C at the fcc Cu Σ13 (431)[-111] symmetric tilt boundary, most stable interstitial site, one solute atom per 0.98 nm² | r²SCAN (remark: this method missed its lab check) | segregation energy from an interstitial site in bulk Cu (negative if bound) -0.85 eV
oxygen at the coincidence-lattice interface of copper (111) with the nitrogen-terminated (0001) face of WC-type TaN, most stable interstitial site, one solute atom per 0.66 nm², matched at 4:3 surface cells, rotated by 30°, TaN strained by -0.6% and -0.6% | r²SCAN (remark: not checked against measurements; an idealized interface, with no sites tried inside the TaN) | segregation energy from an interstitial site in bulk Cu (negative if bound) -0.07 eV
H at the coincidence interface of Cu(111) with bcc Ta(110), one solute atom per 0.78 nm², matched at 14:10 surface cells, rotated by 10.2°, Ta strained by 3.1% and -2.7% | r²SCAN (remark: not checked against measurements; an idealized interface, with no sites tried inside the Ta) | segregation energy from an interstitial site in bulk Cu (negative if bound) (most stable site) -0.78 eV